Simulation summary

We ran MACE-MPA-0 (machine-learned potential) on Pt2Mo-type VNi2 [Immm] ((010) biaxial strain, ε = -0.8%) and found that its total energy per atom referenced to zero strain is 0.967 meV per atom and its half-trace of the in-plane stress tensor (compression negative) is -1.717 GPa.